Calculated properties

Within MACE-MPA-0 (machine-learned potential), Ag2PbAsI [No. 156] ((0001) in-plane biaxial strain of -0.75%) is found to have a frequency of the lowest Γ-point optical mode (negative values denote imaginary frequencies) of 27.27 cm-1.

cubic perovskite PbSnO3 (relaxed from Pmmm) was studied in LDA, where its relative energy E_rel (reference: Pm-3m structure) equals 0.00 meV per atom.